When a (010)-oriented surface of GaMg₂Ge [P2₁/m] (6.0 Å thin film) is calculated with DFT-LDA, the work function is 4.28 eV. We ran DFT (r2SCAN) on the (11-20) surface of SrZnGa [P63/mmc] (9.1 Å film) and found that its work function is 3.38 eV. We ran r2SCAN+D3(BJ) on a (010)-oriented surface of Cu₅Ag [Amm2] (5.3 Å thin film) and found that its work function is 4.41 eV. We ran hybrid DFT (HSE06) on a (100)-oriented surface of Ga₃PtSr [I4mm] (8.7 Å thin film) and found that its work function is 3.81 eV.